When La5GaTe8 (I-4) is calculated with r²SCAN+rVV10, the me* (DOS) is 0.60 m0, the electron effective density of states (Nc) at 300 K is 1.2e+19 cm⁻³, the energy of the next conduction band above the lowest one is 0.11 eV, the mh is 0.79 m0, the hole DOS mass mdh is 2.0 m0 and the valence band effective density of states Nv at 300 K is 7.2e+19 cm⁻³.
We ran r²SCAN+rVV10 on pyridine iodine monochloride (P-1, no. 2) and found that its me* (DOS) is 5.6 m0, its electron effective density of states (Nc) at 300 K is 3.4e+20 cm⁻³, its energy of the next conduction band above the lowest one is 0.11 eV, its mh is 12 m0, its hole DOS mass mdh is 13 m0 and its valence band effective density of states Nv at 300 K is 1.1e+21 cm⁻³.
We ran r²SCAN on Na2HPO3 (P21/c) and found that its me* (DOS) is 2.6 m0, its electron effective density of states (Nc) at 300 K is 1.1e+20 cm⁻³, its energy of the next conduction band above the lowest one is 0.26 eV, its mh is 15 m0, its hole DOS mass mdh is 9.5 m0 and its valence band effective density of states Nv at 300 K is 7.3e+20 cm⁻³.
When Cl₂Eu₃O₆Se₂ (C2, no. 5) is calculated with r²SCAN, the me* (DOS) is 1.4 m0, the electron effective density of states (Nc) at 300 K is 4.3e+19 cm⁻³, the energy difference from the first conduction band to the next with the same spin is 0.54 eV, the separation between Ec↑ and Ec↓ is 0.18 eV, the hole DOS mass mdh is 33 m0 and the valence band effective density of states Nv at 300 K is 4.7e+21 cm⁻³.
We ran r²SCAN on LiAc4AuO8 (Cmmm) and found that its me* (DOS) is 3.0 m0, its electron effective density of states (Nc) at 300 K is 1.3e+20 cm⁻³, its energy of the next conduction band above the lowest one is 2.98 eV, its mh is 4.5 m0, its hole DOS mass mdh is 9.9 m0 and its valence band effective density of states Nv at 300 K is 7.8e+20 cm⁻³.
When Cs2BaCdCl6 (Fm-3m) is calculated with r²SCAN+rVV10, the me* (DOS) is 0.42 m0, the electron effective density of states (Nc) at 300 K is 6.8e+18 cm⁻³, the energy of the next conduction band above the lowest one is 1.24 eV, the mh is 1.1 m0, the hole DOS mass mdh is 8.7 m0 and the valence band effective density of states Nv at 300 K is 6.4e+20 cm⁻³.
When I₄Rb₂Yb (I4/mmm, no. 139) is calculated with r²SCAN+rVV10, the me* (DOS) is 1.2 m0, the electron effective density of states (Nc) at 300 K is 3.2e+19 cm⁻³, the energy of the next conduction band above the lowest one is 0.03 eV, the hole DOS mass mdh is 34 m0, the valence band effective density of states Nv at 300 K is 4.9e+21 cm⁻³ and the energy separation ΔE to the next valence band is 0.00 eV.
We ran r²SCAN on HfMoN₄Rb₂ (I-4, no. 82) and found that its me* (DOS) is 1.2 m0, its electron effective density of states (Nc) at 300 K is 3.3e+19 cm⁻³, its energy of the next conduction band above the lowest one is 0.45 eV, its mh is 1.0 m0, its hole DOS mass mdh is 1.7 m0 and its valence band effective density of states Nv at 300 K is 5.7e+19 cm⁻³.
We ran r²SCAN+rVV10 on Cs₂SSe₂Sn (C2/m, no. 12) and found that its me* (DOS) is 0.49 m0, its electron effective density of states (Nc) at 300 K is 8.6e+18 cm⁻³, its energy of the next conduction band above the lowest one is 0.26 eV, its mh is 2.1 m0, its hole DOS mass mdh is 3.1 m0 and its valence band effective density of states Nv at 300 K is 1.3e+20 cm⁻³.
We ran r²SCAN+rVV10 on C20H28N6O6 (P-1) and found that its me* (DOS) is 3.2 m0, its electron effective density of states (Nc) at 300 K is 1.4e+20 cm⁻³, its energy of the next conduction band above the lowest one is 0.00 eV, its mh is 17 m0, its hole DOS mass mdh is 11 m0 and its valence band effective density of states Nv at 300 K is 9.3e+20 cm⁻³.
We ran r²SCAN on SiO2 (Pmmn) and found that its me* (DOS) is 0.63 m0, its electron effective density of states (Nc) at 300 K is 1.3e+19 cm⁻³, its energy of the next conduction band above the lowest one is 0.05 eV, its mh is 2.9 m0, its hole DOS mass mdh is 5.3 m0 and its valence band effective density of states Nv at 300 K is 3e+20 cm⁻³.
When SrDyAl3O7 (Cmm2) is calculated with r²SCAN, the me* (DOS) is 0.46 m0, the electron effective density of states (Nc) at 300 K is 7.7e+18 cm⁻³, the energy of the next conduction band above the lowest one is 1.13 eV, the mh is 5.9 m0, the hole DOS mass mdh is 8.0 m0 and the valence band effective density of states Nv at 300 K is 5.7e+20 cm⁻³.
When Li₂Mg₃PaSe₆ (C2/m, no. 12) is calculated with r²SCAN, the me* (DOS) is 6.3 m0, the electron effective density of states (Nc) at 300 K is 3.9e+20 cm⁻³, the energy difference from the first conduction band to the next with the same spin is 0.00 eV, the hole DOS mass mdh is 21 m0, the valence band effective density of states Nv at 300 K is 2.4e+21 cm⁻³ and the energy offset ΔE to the next same-spin valence band is 1.60 eV.
When Sr6BiSb2P (P21/c) is calculated with r²SCAN+rVV10, the me* (DOS) is 0.20 m0, the electron effective density of states (Nc) at 300 K is 2.2e+18 cm⁻³, the energy of the next conduction band above the lowest one is 0.24 eV, the mh is 2.1 m0, the hole DOS mass mdh is 2.6 m0 and the valence band effective density of states Nv at 300 K is 1e+20 cm⁻³.
When Cl₅CsMnZn (C2/c, no. 15) is calculated with r²SCAN+U+rVV10, the me* (DOS) is 0.51 m0, the electron effective density of states (Nc) at 300 K is 9.3e+18 cm⁻³, the energy difference from the first conduction band to the next with the same spin is 0.41 eV, the mh is 6.0 m0, the hole DOS mass mdh is 6.5 m0 and the valence band effective density of states Nv at 300 K is 4.2e+20 cm⁻³.
When Cl₅Cs₂In₃ (C2/m, no. 12) is calculated with r²SCAN+rVV10, the me* (DOS) is 2.1 m0, the electron effective density of states (Nc) at 300 K is 7.6e+19 cm⁻³, the energy of the next conduction band above the lowest one is 1.36 eV, the mh is 2.0 m0, the hole DOS mass mdh is 3.8 m0 and the valence band effective density of states Nv at 300 K is 1.9e+20 cm⁻³.